Ni3Al (space group Pmmn), (001) surface, 12.8 Å film by HSEsol → computed energy gap 0.0 eV; vs experiment: bulk Ni3Al (phase not stated): band gap = 0 eV (metallic, no gap)
weissbergite (TlSbS2), (100) surface plane, 8.6 Å thin film by DFT-HSE06 → surface formation energy 0.2 J m-2
monoclinic Ca4Au5Si3 (space group #8), Sb replacing Si (SbSi) (site 3 of 3), on 1 of 9 sublattice sites by DFT-r2SCAN → DOS near EF (about ±0.4 eV) 0.306 states/eV per atom
Na2Ba2UO2S4 (space group P-1) by SCAN0 → computed widest gap in the density of states around EF 3.605 eV, computed HOMO-LUMO energy gap ΔEHL 3.605 eV
trigonal InAl3PAs3 (space group #156), neutral H interstitial defect (H_{i}), 48-atom simulation cell by DFT (LDA) → computed widest gap in the density of states around EF 0.671 eV, computed HOMO-LUMO energy gap ΔEHL 0.000 eV
Sc2HfGe2 (space group P4/mbm), (100) surface, 7.1 Å film by DFT-HSE06 → computed energy gap 0.0 eV
graţianite (MnBi2S4), neutral antisite S on the Mn sublattice (SMn) (site 1 of 2), 28-atom simulation cell by PBEsol+DMFT (remark: not the ground state) → largest lasting magnetic moment of any d shell in the paramagnetic regime 4.732 Bohr magnetons, largest instantaneous d-shell magnetic moment 4.761 Bohr magnetons
monoclinic Ta5Nb2MoC8 (space group #12), Bi replacing Ta (BiTa) (site 1 of 4), on 1 of 10 sublattice sites by DFT-PBEsol → DOS near EF (about ±0.4 eV) 0.349 states/eV per atom